Computed values

r²SCAN run on Tb3Be2Ge4 [C2/m] finished: modulus of rigidity (G) = 76 GPa, Young modulus = 181 GPa
r²SCAN run on Fe3GaSi2(10-10) slab [P6/mmm] (remark: on the FeGa side of (10−10), next to Fe) finished: Ea(H2* dissociation, r2SCAN) = 0.14 eV
HSE run on Sc3RhO6 [R-3] finished: calculated band-gap energy = 3.86 eV
r²SCAN run on Sc3NbO [Pm-3m] finished: bulk modulus B0 = 106 GPa
r²SCAN run on SrCu4Ga2 [I4/mmm], (312) surface, slab: large finished: r2SCAN-calculated fluorine adsorption energy ΔE_F = -2.361 eV
r2SCANh run on MnAu8Sc7S16 [C2/m] (remark: the magnetic order is undecided) finished: net magnetic moment μ = 0.12 μB/atom
HSE06 with spin-orbit coupling run on Tl3Te2S4 [C2/c] finished: calculated band-gap energy = 0.00 eV
r2SCAN+rVV10 run on BiGaO3 [R3c] finished: ρ_calc = 9.05 g/cc, decomposition energy (negative if stable) = 27 meV/atom, cohesive energy of the solid = 4.52 eV per atom